Simulation summary

Calculations on cubic LaMn7O12 (lanthanum manganese oxide) [Im-3, no. 204] with r²SCAN yield a density ρ of 5.73 g cm⁻³, a formation energy ΔE_cp relative to the most competing phases of 5 meV per atom, an E_coh per atom of 5.35 eV per atom and a DOS at E_F of 0.15 per eV per atom.

Calculations on tetragonal AgRuO4 (silver ruthenium oxide) [I41/a, no. 88] with r²SCAN yield a density ρ of 5.88 g cm⁻³, a formation energy ΔE_cp relative to the most competing phases of 16 meV per atom and an E_coh per atom of 4.08 eV per atom.

Calculations on Cu4Ga4Si7P12Se4 [P1] with HSE yield a calculated direct band gap of 1.99 eV, a calculated E_gap with SO coupling of 1.83 eV, a density ρ of 3.91 g cm⁻³ and a formation energy ΔE_cp relative to the most competing phases of 16 meV per atom.

With r²SCAN, we obtain for triclinic GaAl3O6 (gallium aluminum oxide) [P-1, no. 2] a lattice thermal conductivity along the most conductive direction at 300 K (BTE, r2SCAN) of 24.36 W/(m K).

Calculations on tetragonal Cu2ZnTiTe4 (copper zinc titanium telluride) [P-42m, no. 111] (temperature: 900, bands: hse06, carriers: holes, doping: 19) with strained cells' levels (r2SCAN, without spin-orbit coupling) yield a DP constant for holes of 1.3 eV.

With r2SCAN+rVV10, we obtain for tetragonal AgZn2InTe4 (silver zinc indium telluride) [I-42m, no. 121] (temperature: 300) a phonon thermal conductivity along the c axis at 300 K from r2SCAN Boltzmann transport calculations of 3.29 W/(m K).

Calculations on the (10-10) facet of hexagonal Ir2Sb3 (iridium antimonide) [P63/mmc, no. 194] with GGA-PBEsol yield an E_vac − E_F of 4.43 eV.

With r2SCAN+rVV10, we obtain for rhombohedral CaAl2Ge2As2 [R-3m, no. 166] a total magnetic moment per atom of 0.00 μ_B/atom.

Calculations on rhombohedral Bi6IrO12 (bismuth iridium oxide) [R-3, no. 148] with r²SCAN yield a heat of formation of -1.18 eV per atom.

With r2SCAN+rVV10, we obtain for monoclinic SbAsSe3 [C2, no. 5] a total magnetic moment per atom of 0.00 μ_B/atom.

With r2SCAN+rVV10, we obtain for tetragonal CsHgSb (cesium mercury antimonide) [I4/mmm, no. 139] a total magnetic moment per atom of 0.00 μ_B/atom.

With r2SCAN+rVV10, we obtain for triclinic CsAg3Hg2SnAs4Te2Se10 [P1, no. 1] a rigidity modulus of 9 GPa and a Young's modulus of 24 GPa.

With r²SCAN, we obtain for orthorhombic GaAl2P3 (gallium aluminum phosphide) [Amm2, no. 38] a total magnetic moment per atom of 0.00 μ_B/atom.

With r²SCAN, we obtain for monoclinic V3P5 (vanadium phosphide) [Cm, no. 8] a cell volume per atom of 13.4 A^3/atom.

Calculations on rhombohedral Lu4HfTi3O14 (lutetium hafnium titanium oxide) [R-3m, no. 166] with r2SCAN+U yield a density ρ of 8.03 g cm⁻³ and a formation energy ΔE_cp relative to the most competing phases of 31 meV per atom.

Calculations on trigonal Hf3TeS5 [P31m, no. 157] with r2SCAN+rVV10 yield a heat of formation of -1.65 eV per atom.

Calculations on NaBiP2Se6 [P21] with r²SCAN yield a rigidity modulus of 12 GPa and a Young's modulus of 31 GPa.

Calculations on trigonal B22P3S4 [P-3m1, no. 164] with HSE yield a calculated direct band gap of 3.98 eV.

Calculations on BaSrSn [Pnma] (temperature: 300) with Boltzmann equation in r2SCAN yield an average κ_L (r2SCAN, 300 K) of 1.04 W/(m K), a lowest principal lattice thermal conductivity at 300 K from the phonon Boltzmann equation with r2SCAN force constants of 0.91 W/(m K), a ratio of largest to smallest principal lattice thermal conductivity at 300 K from the phonon Boltzmann equation at the r²SCAN level of 1.22, a ⟨Γ/ω⟩ (phonon BTE, r2SCAN, 300 K) of 1.80 % and a r2SCAN BTE coherent share of κ_lat at 300 K of 9.35 %.

With derived from AMSET without the carriers' screening of phonons (r2SCAN's bands fitted to HSE06's, with spin-orbit coupling), and from the phonons' Boltzmann equation (r2SCAN), we obtain for triclinic Bi6TeO12 [P-1, no. 2] an n-type zT_max at 900 K with κ_lat extrapolated from 300 K of 0.32.

With r²SCAN, we obtain for the (001) facet of tetragonal AgZn2GaTe4 (silver zinc gallium telluride) [I-42m, no. 121] a surface formation energy of 0.37 J/m2.

Calculations on TlCu2NbS4 [Ama2] with HSE yield a cell volume per atom of 25.2 A^3/atom.

With HSE, we obtain for ordered chalcopyrite zinc tin phosphide a cell volume per atom of 22.8 A^3/atom.

With r²SCAN, we obtain for tetragonal Ni4BeSi (nickel beryllium silicide) [P4mm, no. 99] a cell volume per atom of 10.0 A^3/atom.